## Cd₃Hg₂S₂Te₃ in Cm, (001)-plane biaxial strain: +1.5%
PBE+D3(BJ) results
cell volume per atom: 31.4 Å³ per atom